First-principles data

HSE06 on r2SCAN geometries run on amorphous InGaZnO₄ (a-InGaZnO₄), O atom (bonded to 1 In and 3 Zn; 3.89 Å from the defect) at interstitial H (charge -1; as a hydroxyl; nearest metals Zn at 2.5 Å, Zn at 2.5 Å, Ga at 2.7 Å, In at 2.9 Å and Ga at 3.0 Å) (remark: such values missed their lab check; a learned potential made the glass; it may ionize in a larger cell; metals trap two of the electrons, and in HSE06 such forms are almost never as stable as charge +1) finished: NQCC C_Q for ¹⁷O = -2.43 MHz
rev-vdW-DF2 run on α-cristobalite SiO₂(101) with a single-silanol density of 4.9 nm⁻², band of the symmetric Mo-Cl stretch of Cl bonded to Mo (one mode per cell) at the reacting site before the step O-MoCl4* + H2O + H2O → O-MoCl3(OH)* + HCl + H2O (earlier: MoCl5 binds at O-H and loses Cl as HCl), 1.6 nm² cell (remark: such values missed their lab check in r2SCAN+rVV10) finished: ν̃_harm = 392 1/cm